Calculated properties

We ran HSE06 on MnBSbO in Pmc2_1 and found that its magnetic moment is 0.00 μB/atom. We ran HISS on DyHO2 in P2_1/m and found that its magnetic moment is 1.25 μB/atom. When Fe3Au8 in C2/m is calculated with PBEsol, the magnetic moment is 0.86 μB/atom. When Pt2CoAl2 in I4/mmm is calculated with AM05, the magnetic moment is 0.34 μB/atom. When triiron boride in I-42m (-3% (001) biaxial strain) is calculated with PBEsol, the magnetic moment is 1.19 μB/atom. When bismuth nickel oxide in R3m (lattice parameters set to BiFeO3 values) is calculated with optB88-vdW, the magnetic moment is 0.07 μB/atom. We ran r2SCAN on CaCdMn8As4 in P2/m (remark: doubtful: the cells may be in different spin or electronic states, so their differences needn't come from the stated change) and found that its magnetic moment is 2.34 μB/atom. When Mg6FeS6O2 in I4/mmm is calculated with PBEsol, the magnetic moment is 0.13 μB/atom. We ran WC on RbCaVI2Cl4 in C2 (spins alternating (001) planes) and found that its magnetic moment is 0.00 μB/atom. When Cr3Fe5 in Cmmm (+1% biaxial strain in the (001) plane) is calculated with mBEEF (remark: doubtful), the magnetic moment is 0.71 μB/atom. When Co6Fe3Al2In in Immm (-0.75% strain applied along the [100] axis) is calculated with r2SCAN, the magnetic moment is 1.29 μB/atom. When TiFePb in P6_3/mmc is calculated with optB88-vdW (remark: not the ground state; doubtful), the magnetic moment is 0.36 μB/atom. When Sr2CoZnO2Se2 in P3m1 is calculated with PBE0, the magnetic moment is 0.38 μB/atom. We ran HSE06 on Fe2Co5Ni in I4/mmm (uniaxial [001] strain of -3%, laterally clamped) (remark: doubtful: the cells may be in different spin or electronic states, so their differences needn't come from the stated change) and found that its magnetic moment is 1.98 μB/atom. We ran HSE06 on Fe3CoPdMn in P3m1 (under 20 GPa pressure) and found that its magnetic moment is 2.45 μB/atom. When FePd3Pt5 in Imm2 (ferromagnetic order) is calculated with r2SCAN, the magnetic moment is 0.66 μB/atom.